methyl-terminated amorphous SiO2 with residual OH (2.8 Si-CH3 and 1.4 OH per nm²), a model of SiOCH, reaction O-H* + HfCpCl3 → O-Hf(C5H5)Cl2* + HCl (HfCpCl3 = trichloro(cyclopentadienyl)hafnium), 1.45 nm² cell by ωB97M-V//r²SCAN+rVV10 (remark: r2SCAN+rVV10 missed its lab check on barriers; one patch of a glass that a learned potential made; the slab may have a lower form) → activation barrier from the adsorbed state 0.61 eV, saddle-point energy relative to the isolated reactants -0.28 eV
initially bare amorphous InGaZnO4, after adsorbing 6.0 HBr per nm², removal of one surface atom as InBr3(g), 1.16 nm² cell by r²SCAN+rVV10 (remark: not checked against measurements; a rebuilt layer, which a real surface needn't reach; an upper bound; one patch of a glass that a learned potential made) → energy of removal at the most favourable site found, using surface ligands where any are needed 3.60 eV
m-HfO2 (001) slab in vacuum (P21/c, 6 cation layers), with 1 H2O taken up on each face per 26 Å² cell by r²SCAN+rVV10 (remark: not checked against measurements) → interlayer relaxation between cation layers 1 and 2 relative to the bulk (numbered from the surface, averaged over both faces) 0.7 %, interlayer relaxation between cation layers 2 and 3 relative to the bulk (numbered from the surface, averaged over both faces) 0.4 %, interlayer relaxation between cation layers 3 and 4 relative to the bulk (numbered from the surface, averaged over both faces) 0.5 %
reaction 1/2 [RuF5]2(g) + 5/2 HCHO(g) → Ru(s) + 5/2 CO(g) + 5 HF(g) by optB88-vdW//rev-vdW-DF2 (remark: this method missed its lab check, putting depositions too far uphill) → electronic energy of reaction -2.13 eV, reaction free energy at 200 °C with each gas at 1 bar -5.28 eV, reaction free energy at 300 °C with each gas at 1 bar -5.90 eV, reaction free energy at 400 °C with each gas at 1 bar -6.53 eV
SiC [F-43m], Tl on Si's site at the coherent twin boundary on (111), a rotation twin, charge -1 by PBEsol on r²SCAN geometries (remark: not checked against measurements) → dopant segregation energy at the site closest to the fault plane, taken from the side of the polar fault with the lower dopant energy, negative values meaning segregation is favored -0.014 eV
Zr(NEtMe)4 adsorbed on bare Mo(110), coverage 0.65 per nm², intact by r²SCAN+rVV10 → surface deformation energy 0.39 eV, deformation energy of the adsorbate 1.63 eV, E_int between the deformed adsorbate and surface -5.88 eV, nonlocal vdW term of the adsorption energy -1.58 eV